Calculated properties

With optB88-vdW on rev-vdW-DF2 geometries, we obtain for an ordered monolayer of the thiol C11H24S (R-SH → RS* + ½ H2, R = undecyl) on bare Ag(111) (5.56 molecules per nm², 2 per cell) (remark: not checked against measurements; without the metal adatoms that real thiolates bind) an energy change per molecule on reaction of the gas with the uncoated surface (negative if energy is released) of -1.92 eV.
With rev-vdW-DF2, we obtain for an ordered monolayer of the carboxylic acid C9H18O2 (R-COOH → RCOO* + ½ H2, R = octyl) on clean W(110) single-crystal surface (molecular coverage 3.54 nm⁻², 1 per periodic cell) (remark: not checked against measurements; a carboxylate has bent over, and binds through its carbon too) an energy change per molecule on reaction of the gas with the uncoated surface (negative if energy is released) of -2.88 eV and a reaction energy per unit area relative to the uncoated surface and gas-phase molecules (negative = favorable) of -10.2 eV/nm².
With r2SCAN+rVV10 on rev-vdW-DF2 geometries, we obtain for an ordered monolayer of the thiol C8H18S (R-SH → RS* + ½ H2, R = octyl) on clean Co(0001) single-crystal surface (molecular coverage 3.81 nm⁻², 1 per periodic cell) (remark: not checked against measurements) an energy change per molecule on reaction of the gas with the uncoated surface (negative if energy is released) of -2.31 eV and a work function of the unfunctionalized surface of 5.11 eV.
With r2SCAN+rVV10 on rev-vdW-DF2 geometries, we obtain for an ordered monolayer of the phosphonic acid C18H39O3P (R-PO(OH)2 → RPO3H* + ½ H2, R = octadecyl) on bare Au(111) (3.92 molecules per nm², 2 per cell) (remark: not checked against measurements; without the herringbone reconstruction) an energy change per molecule on reaction of the gas with the uncoated surface (negative if energy is released) of -2.02 eV and a work function of the unfunctionalized surface of 5.30 eV.
Calculations on an ordered monolayer of the thiol C6H6S (R-SH → RS* + H*, R = phenyl, H* on a surface anion) on (-111) face of bare monoclinic HfO₂ (molecular coverage 4.58 nm⁻², 2 per periodic cell) with r2SCAN+rVV10 on rev-vdW-DF2 geometries (remark: not checked against measurements; protons moved, so the layer isn't quite the equation's product) yield an energy change per molecule on reaction of the gas with the uncoated surface (negative if energy is released) of -1.50 eV.
Calculations on an ordered monolayer of the carboxylic acid C7H5F9O2 (R-COOH → RCOO* + H*, R = 1H,1H,2H,2H-perfluorohexyl, H* on a surface anion) on unfunctionalized Cu₂O(111) (molecular coverage 3.23 nm⁻², 1 per periodic cell) with r2SCAN+rVV10 on rev-vdW-DF2 geometries (remark: not checked against measurements; a non-stoichiometric surface may be more stable; protons moved, so the layer isn't quite the equation's product; includes a rearrangement of the surface) yield an energy change per molecule on reaction of the gas with the uncoated surface (negative if energy is released) of -2.15 eV.
With optB88-vdW on rev-vdW-DF2 geometries, we obtain for an ordered monolayer of the carboxylic acid C12H24O2 (R-COOH → RCOO* + ½ H2, R = undecyl) on bare Cu(111) (3.64 molecules per nm², 1 per cell) (remark: not checked against measurements) an energy change per molecule on reaction of the gas with the uncoated surface (negative if energy is released) of -1.88 eV.
Calculations on an ordered monolayer of the silanetriol C2H8O3Si (O-H* + R-Si(OH)3 → O-Si(OH)2R* + H2O, R = ethyl) on hydroxylated α-Al2O3(0001), with 15.3 bridging OH per nm² (3.41 molecules per nm², 2 per cell) with BEEF-vdW on rev-vdW-DF2 geometries (remark: not checked against measurements; the silanes aren't cross-linked) yield an energy change per molecule on reaction of the gas with the uncoated surface (negative if energy is released) of -0.21 eV.
Calculations on an ordered monolayer of the thiol C4H10S (R-SH → RS* + H*, R = butyl, H* on a surface anion) on clean (101) facet of anatase-phase TiO₂ (molecular coverage 3.45 nm⁻², 2 per periodic cell) with optB88-vdW on rev-vdW-DF2 geometries (remark: not checked against measurements; protons moved, so the layer isn't quite the equation's product) yield an energy change per molecule on reaction of the gas with the uncoated surface (negative if energy is released) of -1.21 eV.
With BEEF-vdW on rev-vdW-DF2 geometries, we obtain for an ordered monolayer of the alkene C10H20 (Ge-H* + R-CH=CH2 → Ge-CH2CH2R*, R = octyl) on H-terminated Ge(100)-(2×1) (one H per dimer atom) (molecular coverage 3.13 nm⁻², 1 per periodic cell) (remark: not checked against measurements) an energy change per molecule on reaction of the gas with the uncoated surface (negative if energy is released) of -1.62 eV.
With rev-vdW-DF2, we obtain for an ordered monolayer of the thiol C11H24S (R-SH → RS* + ½ H2, R = undecyl) on bare TiN(100) (3.2 molecules per nm², 2 per cell) (remark: not checked against measurements) an energy change per molecule on reaction of the gas with the uncoated surface (negative if energy is released) of -2.00 eV, a reaction energy per unit area relative to the uncoated surface and gas-phase molecules (negative = favorable) of -6.4 eV/nm² and a work function of the unfunctionalized surface of 3.18 eV.
Calculations on an ordered monolayer of the thiol C11H24OS (R-SH → RS* + ½ H2, R = 11-hydroxyundecyl) on clean Ru(0001) single-crystal surface (molecular coverage 3.97 nm⁻², 1 per periodic cell) with BEEF-vdW on rev-vdW-DF2 geometries (remark: not checked against measurements) yield an energy change per molecule on reaction of the gas with the uncoated surface (negative if energy is released) of -2.49 eV and a work function of the unfunctionalized surface of 5.23 eV.
With BEEF-vdW on rev-vdW-DF2 geometries, we obtain for an ordered monolayer of the alkene C10H20 (Si-H* + R-CH=CH2 → Si-CH2CH2R*, R = octyl) on Si(111), with one H on each top Si atom (3.91 molecules per nm², 2 per cell) (remark: not checked against measurements) an energy change per molecule on reaction of the gas with the uncoated surface (negative if energy is released) of -1.69 eV.
Calculations on an ordered monolayer of the thiol C2H6S (R-SH → RS* + H*, R = ethyl, H* on a surface anion) on (-111) face of bare monoclinic ZrO₂ (molecular coverage 2.25 nm⁻², 1 per periodic cell) with optB88-vdW on rev-vdW-DF2 geometries (remark: not checked against measurements) yield an energy change per molecule on reaction of the gas with the uncoated surface (negative if energy is released) of -1.61 eV.
Calculations on an ordered monolayer of the phosphonic acid C8H19O3P (R-PO(OH)2 → RPO3H* + H*, R = octyl, H* on a surface anion) on bare wurtzite ZnO(10-10) (2.98 molecules per nm², 1 per cell) with optB88-vdW on rev-vdW-DF2 geometries (remark: not checked against measurements) yield an energy change per molecule on reaction of the gas with the uncoated surface (negative if energy is released) of -4.16 eV.
With r2SCAN+rVV10 on rev-vdW-DF2 geometries, we obtain for an ordered monolayer of the phosphonic acid C6H7O3P (R-PO(OH)2 → RPO3H* + ½ H2, R = phenyl) on bare Mo(110) (3.58 molecules per nm², 1 per cell) (remark: not checked against measurements) an energy change per molecule on reaction of the gas with the uncoated surface (negative if energy is released) of -3.21 eV and a work function of the unfunctionalized surface of 4.76 eV.
With r2SCAN+rVV10 on rev-vdW-DF2 geometries, we obtain for an ordered monolayer of the carboxylic acid C13H10O2 (R-COOH → RCOO* + H*, R = biphenyl-4-yl, H* on a surface anion) on (001) face of bare monoclinic WO₃ (molecular coverage 1.84 nm⁻², 1 per periodic cell) (remark: not checked against measurements; protons moved, so the layer isn't quite the equation's product) an energy change per molecule on reaction of the gas with the uncoated surface (negative if energy is released) of -1.85 eV.
With BEEF-vdW on rev-vdW-DF2 geometries, we obtain for an ordered monolayer of the thiol C4H10S (R-SH → RS* + ½ H2, R = butyl) on clean Rh(111) single-crystal surface (molecular coverage 4.6 nm⁻², 2 per periodic cell) (remark: not checked against measurements) an energy change per molecule on reaction of the gas with the uncoated surface (negative if energy is released) of -1.70 eV and a work function of the unfunctionalized surface of 5.36 eV.
Calculations on an ordered monolayer of the thiol C8H18S (R-SH → RS* + ½ H2, R = octyl) on bare Pt(111) (3.75 molecules per nm², 1 per cell) with r2SCAN+rVV10 on rev-vdW-DF2 geometries (remark: not checked against measurements) yield an energy change per molecule on reaction of the gas with the uncoated surface (negative if energy is released) of -2.39 eV and a work function of the unfunctionalized surface of 5.82 eV.